Calculated properties

Crystal  Symmetry  Functional  Result
Hf2CoNi  #123  DFT-r2SCAN  Vzz(Hf) 1.23 ×10²¹ V/m²; ηQ(Hf) 0.22; Hf quadrupolar coupling constant CQ (absolute value) 100 MHz; frequency of the uppermost Hf NQR line 21.4 MHz; Vzz(Co) -1.03 ×10²¹ V/m²; ηQ(Co) 0.21
Y3Al5  #62  DFT-r2SCAN  electronic DOS at the Fermi energy 0.52 per eV per atom
Zn3MnSe4  #215  DFT-r2SCAN  density-of-states mass of conduction electrons 0.18 mₑ; CB effective density of states at 300 K 1.9e+18 cm^-3; CB1–CB2 separation within the CBM spin channel 0.47 eV; hole effective mass mp* 1.6 mₑ; effective hole mass for density of states calculations 4.3 mₑ; effective valence band density of states (300 K) 2.2e+20 cm^-3
Rb2KVI6  #148  r²SCAN+U+rVV10  energy above the hull (EAH) 42 meV per atom; crystallographic density Dx 4.02 g/cc; ΔHf (incl. SOC) -1.209 eV/atom